reaction CoCp2* → Co(cyclo[CCHCHCHCH])(Cp)* + H* on Co/Si-terminated CoSi(100) precovered with 2.6 N(CH3)2 per nm², A = 1.56 nm²; harmonic transition-state theory on optB88-vdW//rev-vdW-DF2 (remark: the same calculation in rev-vdW-DF2 missed its lab check on clean surfaces' barriers; any barrier to entering the layer is left out; may be too fast, as any rise to the separated fragments isn't counted); log10 of the reactive uptake coefficient at 300 °C, excluding site blocking by the layer: -0.1
wurtzite gallium(III) nitride in P63mc, defect pair of an arsenic-for-nitrogen substitution and an iron-for-gallium substitution, charge -1, spin 2, about C1 symmetry, nucleus: Fe with 3 N at 1.98 to 2.08 Å and 1 As at 2.31 Å, part of the defect and with the most spin; PBEsol on HSE06 geometries; net unpaired spin inside the atomic Voronoi polyhedron: 3.248 electrons
bare tetragonal W2N(001), of the β-Mo2N type, ordered monolayer of the thiol C12H26S (R-SH → RS* + ½ H2, R = dodecyl), 5.46 molecules per nm², 1 per cell; rev-vdW-DF2 (remark: not checked against measurements); work function of the unfunctionalized surface: 4.23 eV
SiGe:V (F-43m, [V] = 1.5×10²¹ cm⁻³, 6.25% of the Si sublattice), ordered alloy, neutral dopants in a periodic supercell, undoped r2SCAN lattice parameters, without SOC; LAK on r2SCAN geometries (remark: not checked against measurements; one dopant per cell can't show mixed charge states); p/NA: 1
interstitial oxygen near the interface between amorphous Hf0.5Zr0.5O2 and the underlying amorphous SiO2, 1.2 Å inside a-Hf0.5Zr0.5O2 from interface 1, Zr coordination number 3 (q = +1) and 3 (q = -2); DFT-HSE06 (remark: one site in one model; the defect moves or rebonds away from this site); integrated spin density in charge state -1: 1 μ_B; nearest-neighbour distance of the O atom (O–Zr), q = -1: 2.055 angstrom; IAO charge on the oxygen atom (q = -1): -0.78 e; largest Hirshfeld atomic magnetic moment, on O, in charge state -1: 0.51 μ_B
dinickel silicide (Ni2Si) in Pnma, vacancy-assisted bismuth migration, starting pair Bi_Ni–V_Ni, lowest pair with Bi at Si's site, cell axes with b < a < c; RPBE on r2SCAN geometries (remark: not checked against measurements; the host rearranges differently round the pair and the lone vacancy); impurity–vacancy binding energy (positive if attractive): 1.12 eV
rhombohedral bismuth triselenide in R-3m, phosphorus-for-bismuth substitution, at the chemical-potential limit giving the lowest formation energy, Δμ(P) = 0 eV, Δμ(Bi) = -0.78 eV (elemental references); r2SCAN+rVV10 with HSE06 band edges (remark: not checked against measurements); energy of formation for net charge +2 with the electron chemical potential at the VBM: 0.68 eV; energy of formation for net charge 0 with the electron chemical potential at the VBM: 0.52 eV; formation energy ΔEf with the Fermi level at the center of the bandgap: 0.52 eV
H atom transfer from adsorbed CH2CH(CH2)NH2 to the Al-terminated NiAl(100) surface, leaving CH2CH(CH2)NH*; harmonic transition-state theory on optB88-vdW//rev-vdW-DF2 (remark: the same calculation in rev-vdW-DF2 missed its lab check on barriers); log10 of the rate constant of the forward reaction in s⁻¹ at 200 °C: 2.4; log10 of the rate constant of the forward reaction in s⁻¹ at 300 °C: 4.3; log10 of the rate constant of the forward reaction in s⁻¹ at 400 °C: 5.6; common logarithm of the rate constant of the back reaction in s⁻¹ per site, at 300 °C and unit coverages: -5.3
entrance-channel complex of the gas-phase MoOCl3 + Al(C2H5)3 → MoO(C2H5)Cl2 + Al(C2H5)2Cl exchange reaction, doublet spin state; ωB97X-D3(BJ); r(Mo–Cl) of the scissile bond: 2.24 angstrom; Mo–Cl Mayer BO (bond cleaved in the reaction): 1.12; r(Al–C) of the scissile bond: 1.98 angstrom; Al–C Mayer BO (bond cleaved in the reaction): 0.95; Mo–C separation for the bond created by the reaction: 3.55 angstrom; Mayer bond order for the molybdenum–carbon bond established in the course of the reaction: 0.00
vanadium disilicide (VSi2) in P6222, random vacancies on the Si sublattice, 12.2 defects per 100 total sites or 18% of Si sites, initial moments parallel, no phonons, isotropic average, spin-up and spin-down conductivities summed; LDA + Kubo-Greenwood on PBEsol geometries (remark: spin mixing could raise it; the host has few or slow carriers, so it may be off severalfold; the lattice partly rebuilt itself on relaxing; a cell changed shape, which a film might not allow); ρ0: 204 μΩ-cm; ratio of residual resistivity ρ0 to defect content: 17 μΩ cm per % of sites
amorphous HfO2 on an amorphous SiO2 substrate, Hf atom (bonded to 8 O at 2.03 to 2.80 Å; bonded to the added O; 2.1 Å into the amorphous HfO2 from the interface) at interstitial O (charge -2; 2.8 Å into the amorphous HfO2 from the interface) in a stack; r2SCAN ΔSCF on HSE06 geometries (remark: atoms' shifts narrowly missed their lab check; one small model of the interface; includes a wider rearrangement of the stack; atoms move off their sites; the frozen core made Hf's shifts 21% too large in test molecules); ΔEB(Hf 4f) referenced to the average line position inside the a-HfO2 layer without the defect: -0.52 eV
bixbyite yttrium(III) oxide, bismuth-for-yttrium substitution, Y site with 6 O ligands, mean bond length 2.28 Å, net spin moment 1 μB when the charge is +1 and 0 μB when it is 0; DFT-HSE06 (remark: one charge is never the lowest (negative U); the host also self-traps holes; such energies were too low in their lab check); vertical emission energy for radiative capture of a hole by the defect in charge state 0: 0.67 eV; E_opt (vertical), hole photoionization to the valence band from charge +1: 2.73 eV